Simulation summary

C2GeHf4P in No. 187 by r2SCAN-L -> V/N 15.5 Å3/atom
ZrAgGa in F-43m by r2SCAN -> V/N 20.4 Å3/atom